elementary step *CH3CH2OH → *CH3CHOH + *H on Ru(0001) in the presence of 1.9 adsorbed MeCp per nm², slab cell with a surface area of 1.59 nm² | rev-vdW-DF2 (remark: this method missed its lab check on clean surfaces' barriers) | activation barrier from the adsorbed reactant: 0.89 eV | reverse activation barrier from the separately adsorbed products: 1.10 eV
initially bare m-WO3(001) after substitution of 1.8 O/nm² by 2 F per O removed, 1.08 nm² slab cell | r2SCAN+rVV10 (remark: from a provisional projection) | mean F-W ICOHP (added F bonded to 1 W): -6.49 eV | mean F-W bond order ICOBI (added F bonded to 1 W): 0.75
surface reaction SiF* + H* → HF* + Si* on the Pt(111) surface | RPBE//rev-vdW-DF2 (remark: not checked against measurements) | reaction energy (each species adsorbed separately): 1.81 eV
Ge(001)-(2×1):H, reaction Si2H6(g) + H* → SiH3* + SiH4(g) (exchange with a surface group; the molecule's Si atom gives one of its own H atoms to the leaving group, and takes the surface's) at a surface Sn atom next to Ge, in-plane supercell area 2.56 nm² | r2SCAN+rVV10 | length of the new Si-Sn bond in the product: 2.58 Å | length of the new Si-H bond in the product: 1.49 Å
α-quartz SiO2 (space group P3221), Al on Si's site next to a vacancy of O, net spin 1 μB at charge 0 and 0 μB at charge -1 | DFT-HSE06 (remark: one charge is never the lowest (negative U); such values missed their lab check) | relaxation energy (charge 0, from the geometry of charge -1): 1.73 eV | Huang Rhys factor (charge 0, from the geometry of charge -1): 43 | effective phonon energy (charge 0, along the 0/-1 configuration coordinate): 35 meV | relaxation energy (charge -1, from the geometry of charge 0): 2.17 eV | Huang Rhys factor (charge -1, from the geometry of charge 0): 37 | effective phonon energy (charge -1, along the 0/-1 configuration coordinate): 53 meV
2×1 reconstruction of clean Si0.75Ge0.25(001), band of the bend of SiH bonded to three Si (2 modes per cell) at the reacting site after the step PH3(g) → PH2* + H* (at the two atoms of one dimer (bare Si and bare Si)), 2.4 nm² per periodic cell | r2SCAN+rVV10 (remark: not checked against measurements; the product may have lower forms) | infrared intensity (per cell, field normal to the surface): 0.0 km/mol
a 5-atom Nb cluster on bare RuAl(110), lowest form found, unreacted with the surface | DFT-PBEsol (remark: the same calculation in r2SCAN+rVV10 missed its lab check; the program warned about an electronic state) | binding energy per atom against free atoms (positive if bound): 7.25 eV
β-phase Si3N4 (0001) surface functionalized with OH at 6.0 groups/nm² and NH at 6.0 groups/nm², etch step (*N)2(*NH)Si(OH) + HF(g) + NH3(g) → (*N)2(*NH)SiF + H2O(g) + NH3(g) (HF replacing OH, with NH3 as the proton's relay), A_cell = 1.50 nm² | HSE06-D3(BJ)//r2SCAN+rVV10 with a ωB97M-V cluster correction (remark: r2SCAN+rVV10 missed its lab check on barriers; a higher saddle may lie on the way; a lower path may exist; a proton is already shared or passed in the adsorbed state; the saddle covers only a later part of the step; the surface is metastable, as it has a lower form) | activation barrier (from the adsorbed state): 1.46 eV
bare Ta(110) substrate, ordered monolayer of the amine C6H7N (R-NH2 → RNH2*, R = phenyl), 4.35 molecules per square nanometre, with 2 in the computational cell | r2SCAN+rVV10 on rev-vdW-DF2 geometries (remark: this kind of calculation missed its lab check; such changes were mostly too negative; not every molecule is bonded to the surface; a ring has leant over, and binds through its carbons) | change in work function on coating: -1.91 eV
surface reaction H2O2(ads) → 2 OH(ads) on Rh(111) with 1.9 preadsorbed Cp ligands per nm², slab cell with a surface area of 1.57 nm² | rev-vdW-DF2 (remark: not checked against measurements) | reaction energy (each species adsorbed separately): -2.75 eV
gas-phase reaction InHCl2 + H2 → InH2Cl + HCl | ωB97X-D3(BJ) | In-Cl distance (reacting bond in the first reactant): 2.30 Å | In-Cl Mayer bond order (reacting bond in the first reactant): 1.02 | Hirshfeld charge on the In in the first reactant: 0.62 e | H-H distance (reacting bond in the second reactant): 0.76 Å | H-H Mayer bond order (reacting bond in the second reactant): 1.00
the gas-phase abstraction RhH(PF3)4 + Cl → Rh(PF3)4 + HCl | ωB97X-D3(BJ) | Rh-H distance (reacting bond in the first reactant): 1.59 Å | Rh-H Mayer bond order (reacting bond in the first reactant): 0.77 | Hirshfeld charge on the Rh in the first reactant: -0.02 e
Al–O bond cleavage in Al(OH)2(H2O)-OAl(OH)2(H2O) (a cluster model of Al2O3) by H2SO4 in aqueous solution, pathway with the new ligand coordinating to the metal first, 3 additional explicit waters, preformed etchant complex at 1 mol/L | r2SCAN-D4/SMD//B3LYP-D4 (remark: this method missed its lab check; includes the metal's uptake of water; the metal may hold too few waters; forms with a further bridge, which can be much lower, were left out) | Gibbs energy of the reactant complex relative to the separated reactants (25 °C): -88.6 kJ/mol | Gibbs energy of the first transition state relative to the separated reactants (Al-O forms and H transfer, 25 °C): -61.8 kJ/mol | Gibbs energy of the product complex relative to the separated reactants (25 °C): -92.5 kJ/mol
F on O's site in amorphous In-Ga-Zn oxide (In:Ga:Zn = 2:2:1), at an O site originally bonded to Zn at 1.98 Å, Zn at 1.99 Å, In at 2.13 Å, In at 2.33 Å | DD-PBE0 (remark: a learned potential made the glass; not checked against measurements; one site in one model; includes a lasting rearrangement of the glass) | transition level below conduction band (+1/-1): 0.15 eV
a-GaZnO (Ga:Zn = 1:1), O atom (bonded to 1 Ga and 2 Zn at 1.80 to 1.96 Å), pristine structure from quench run 4 | r2SCAN with semicore states (remark: such values missed their lab check; a learned potential made the glass) | quadrupole coupling C_Q of ¹⁷O: 5.46 MHz
single O vacancy in the near-interface region of an amorphous SiO2/(010)-oriented β-Ga2O3 structure, 0.8 Å into the β-Ga2O3 from interface 1, at a site bonded to 2 Ga + 1 Si | TASK (remark: one site in one model; includes a wider rearrangement of the stack; the same calculation in HSE06 missed its lab check) | effective correlation energy U (charge +1): 0.17 eV
amorphous oxide with a metal composition of In:Ga:Zn = 1:2:1, O atom (bonded to 1 In and 2 Ga; 2.82 Å from the defect) at an O vacancy holding one H (charge -1; as H on metal; the missing O was bonded to 1 In, 1 Ga and 1 Zn; nearest metals Zn at 1.7 Å, Ga at 1.9 Å, In at 2.6 Å, Ga at 3.0 Å and Ga at 3.4 Å) | HSE06 on r2SCAN geometries (remark: such values missed their lab check; a learned potential made the glass; it may ionize in a larger cell; metals trap two of the electrons, and in HSE06 such forms are almost never as stable as charge +1) | quadrupole coupling C_Q of ¹⁷O: 5.57 MHz
fluorinated monoclinic ZrO2(-111), with 18.0 F per nm², reaction Zr* + 4 F* + 2 HCOOH(g) → Zr vacancy + ZrF2(HCOO)2(g) + 2 HF(g) at a top Zr atom (originally bonded to 6 F; already out on the surface, 6.4 Å from its lattice site), in a rebuilt form of the surface, 1.33 nm² cell | rev-vdW-DF2//r2SCAN+rVV10 (remark: r2SCAN+rVV10 missed its lab check on which materials etch; the surface has many rebuilt forms, and lower ones may exist; the surface is metastable, as it has a lower form) | overall reaction energy per atom removed: 2.54 eV
gaseous BMe2(CH2Ph), name: (benzyl)dimethylborane | ωB97M-V//ωB97X-D3(BJ) | vertical ionization energy: 8.51 eV | adiabatic ionization energy: 8.23 eV
aqueous oxidation of the Si-Si bond of SiF3-SiH2BH3⁻ (a cluster model of boron-doped silicon) by H2O2, 3 additional explicit water molecules, 1 M etchant, stepwise oxidation | ωB97M-V/SMD//B3LYP-D4 (remark: this method missed its lab check) | gas-phase electronic part of the Gibbs energy barrier at 25 °C: -16.0 kJ/mol | continuum solvation part of the Gibbs energy barrier at 25 °C: 43.9 kJ/mol | zero-point part of the Gibbs energy barrier at 25 °C: 4.5 kJ/mol | thermal enthalpy part of the Gibbs energy barrier at 25 °C: -4.6 kJ/mol | entropic (-TΔS) part of the Gibbs energy barrier at 25 °C: 63.4 kJ/mol
missing O atom with 2 H atoms added, near the boundary of amorphous HfO2 on amorphous InGaZnO4, z = 2.0 Å into amorphous InGaZnO4, with z = 0 at interface 2 | DFT-HSE06 (remark: one site in one model; a nearby site is lower; a lower state of another sort isn't counted; a lower structure may be missing; the passivant doesn't stay bonded at the defect; not checked against measurements) | passivation reaction energy (negative if exothermic) exchanging atoms with H2 molecules (Fermi level at mid-gap of amorphous InGaZnO4): -3.44 eV
TiN(111), with a full layer of NH in the places of the next N, reaction N-H* + ZnEt2 → N-ZnEt* + C2H6 (first ligand exchange), 0.93 nm² cell | transition-state theory on r2SCAN+rVV10 (remark: this method missed its lab check on barriers) | log10 of the rate constant of crossing the barrier in s⁻¹ (from the adsorbed state, 100 °C): 5.3 | log10 of the rate constant of crossing the barrier in s⁻¹ (from the adsorbed state, 200 °C): 6.7 | log10 of the rate constant of crossing the barrier in s⁻¹ (from the adsorbed state, 300 °C): 7.6 | log10 of the rate constant of crossing the barrier in s⁻¹ (from the adsorbed state, 400 °C): 8.3
a free-standing (110) film of 4 cation layers cut from rutile (P42/mnm) GeO2, 2×1 cell, with 2 NH3 taken up on each face per 36 Å² cell | r2SCAN+rVV10 (remark: not checked against measurements; sensitive to the arrangement of H; the k-mesh can miss a band edge) | electron affinity (from the bulk band edge, mean of both faces): 3.40 eV
Cu_5/Ge(100)-p(2×2), clean, asymmetric dimers, most stable structure located, not reacted with the substrate | rev-vdW-DF2 (remark: the same calculation in r2SCAN+rVV10 missed its lab check; an atom lies within the surface; may include a change of the surface itself; includes the cost of raising sunken adatoms to the surface; rests on an intact structure that is metastable against reacting with the surface) | binding energy per atom against isolated adatoms (positive if bound): -0.09 eV